Calculated properties

| crystal | space group | case | theory | volume per atom [A^3/atom] |
|---|---|---|---|---|
| monoclinic STe₇W₄ | Pm, no. 6 | biaxial ε_∥ = +0.75%, (001) plane | rVV10 | 26.3 |